| Crystal | Symmetry | System | Method | Result |
|---|---|---|---|---|
| Ba2LiAg3Sn4 | P-4m2 | - | BEEF-vdW | near-Fermi-level density of states (DOS, window half-width ≈ 0.2 eV) 0.598 states/eV per atom |
| La2AlSi | Amm2 | -1.5% biaxial strain in the (010) plane | DFT-PBEsol | near-Fermi-level density of states (DOS, window half-width ≈ 0.2 eV) 0.726 states/eV per atom; elastic strain energy 3.853 meV per atom; ⟨σ_∥⟩ (tension positive) -1.589 GPa |
| ZnSb2 | P-3m1 | - | DFT-r2SCAN | near-Fermi-level density of states (DOS, window half-width ≈ 0.2 eV) 0.408 states/eV per atom; average electron speed at the Fermi level 8.984 10⁵ m/s |
| Pt6Ag2Zn | Fmmm | - | HISS | near-Fermi-level density of states (DOS, window half-width ≈ 0.2 eV) 0.436 states/eV per atom |